First-principles data

| crystal | symmetry | case | method | result |
|---|---|---|---|---|
| Fe$_{6}$Ga$_{2}$N | P4/mmm | under biaxial strain of +2.4% in the (001) plane | DFT (PBEsol) | lattice constant a 3.792 Å; lattice constant c 6.792 Å; density 8.305 g/cm³; mean distance to the nearest neighbour 2.146 Å; shortest distance from Ga to its first shell of neighbours 2.529 Å; longest distance from Ga to its first shell of neighbours 2.685 Å |
| V$_{3}$In | P4/mmm | - | DFT (r2SCAN) | elastic constant C13 109.6 GPa; elastic constant C33 215.8 GPa; elastic constant C44 77.66 GPa; Poisson's ratio (Hill average) 0.288; longitudinal speed of sound in a polycrystal 5.862 km/s; transverse speed of sound in a polycrystal 3.197 km/s |
| TaFe4Au | F-43m | - | DFT (PBEsol) | formation energy -0.1 eV/atom |
| AgCu$_{5}$ | R32 | - | DFT (PBEsol) | formation energy 0.1 eV/atom |